- CdCl2 (space group R-3m), biaxially strained by +4.5% in the (0001) plane, cell otherwise fixed: PBE+D3(BJ) energy relative to the unstrained cell 19.49 meV/atom, mean in-plane stress, positive in tension 2.866 GPa
- NaLaZn2Cd2P4 (space group Pm), +1% uniaxial strain along [010]: CHGNet 0.3.0 (machine-learned potential) energy relative to the unstrained cell 0.298 meV/atom, uniaxial stress, positive in tension 0.482 GPa
- h-BN (space group P63/mmc), (0001) in-plane biaxial strain of -2%: LDA energy relative to the unstrained cell 27.77 meV/atom, mean in-plane stress, positive in tension -25.73 GPa
- InGaPAs (space group Pm), biaxially strained by +2.4% in the (100) plane, cell otherwise fixed: optB88-vdW energy relative to the unstrained cell 10.74 meV/atom, mean in-plane stress, positive in tension 2.732 GPa
- NaNbS2 (space group P63/mmc), -3% biaxial strain in the (10-10) plane: PET-OMAD-S (machine-learned potential) energy relative to the unstrained cell 16.02 meV/atom, mean in-plane stress, positive in tension -5.110 GPa
- Si2CGe (space group I-42d), (001) in-plane biaxial strain of +2%: PBEsol energy relative to the unstrained cell 8.160 meV/atom, mean in-plane stress, positive in tension 4.322 GPa
- ordered Ga0.75Al0.25N (space group Pm), (001) in-plane biaxial strain of -2%: GFN1-xTB (tight binding) energy relative to the unstrained cell 6.528 meV/atom, mean in-plane stress, positive in tension -4.184 GPa
- Li2TaSbO6 (space group R3), +1% biaxial strain in the (0001) plane, other dimensions held: LDA energy relative to the unstrained cell 1.634 meV/atom, mean in-plane stress, positive in tension 3.104 GPa
- Fe8Co5Ni3 (space group P2/m), (001) in-plane biaxial strain of -1.6%: MACE-MPA-0 (machine-learned potential) (remark: doubtful: it relaxed to a cell whose proportions differ from the given one's by over 8%) energy relative to the unstrained cell 3.900 meV/atom, mean in-plane stress, positive in tension -3.137 GPa
- Ba2SnPbO6 (space group Fm-3m), -2% biaxial strain in the (001) plane: PET-MAD-S 1.6+D3(BJ) (machine-learned potential) energy relative to the unstrained cell 11.99 meV/atom, mean in-plane stress, positive in tension -6.659 GPa
- Ba2Si (space group Fm-3m), (001) in-plane biaxial strain of -1.5%: CHGNet 0.3.0+D3(BJ) (machine-learned potential) energy relative to the unstrained cell 2.480 meV/atom, mean in-plane stress, positive in tension -0.703 GPa
- ordered SnS0.5Se0.5 (space group P4/mmm), uniaxial strain ε = -0.8% along [100]: SevenNet-0 (machine-learned potential) energy relative to the unstrained cell 0.194 meV/atom, uniaxial stress, positive in tension -0.290 GPa